First-principles data

Fe5Co3 (C2/m) (biaxially strained by +2.4% in the (001) plane) was studied in MACE-MPA-0 (machine-learned potential), where its E(ε) − E(0) equals 14.06 meV per atom and its mean in-plane normal stress in the tension-positive convention equals 7.770 GPa.